First-principles data

| Compound | Symmetry | Theory | Remark | Formation energy [eV/atom] | expt. |
|---|---|---|---|---|---|
| Ta2Nb5P7 | C2/m | MACE-MPA-0 (machine-learned potential) | - | -0.64 | - |
| In2YAlN4 | Ama2 | GGA-PBEsol | doubtful: it relaxed to a cell whose proportions differ from the given one's by over 8% | -0.72 | - |
| Pt2Fe3 | Immm | GGA-PBEsol | doubtful: it includes the strain energy of another functional's geometry | -0.11 | - |
| LaAgOS | P4/nmm | GGA-PBEsol | - | -2.06 | - |
| Al4PAs2Sb | Amm2 | PET-OMat-S (machine-learned potential) | - | -0.39 | - |
| CuSe | P6_3mc | LDA | doubtful: it includes the strain energy of another functional's geometry | -0.08 | CuSe (α, P63/mmc): formation enthalpy = -39.5 kJ/mol (298.15 K, direct synthesis calorimetry) |
| NaLiIn2Se4 | C222_1 | BLYP | doubtful: it includes the strain energy of another functional's geometry | -0.88 | - |
| CoNi2Cu | P2/m | GGA-PBEsol | - | 0.08 | - |